DFT results

| Formula | Space group | Case | Functional | Remark | Result |
|---|---|---|---|---|---|
| LuIn3 | Pm-3m | on the lattice of LaIn3 | DFT (PBE) | doubtful | density of states within about 0.2 eV of the Fermi level 0.416 states/eV per atom; mean Fermi velocity 7.977 10⁵ m/s |
| orthorhombic W2CrS6O3 | Cmmm | - | PET-OMat-S (machine-learned potential) | doubtful: it relaxed to a cell whose proportions differ from the given one's by over 8% | volume 25 Å³ per atom |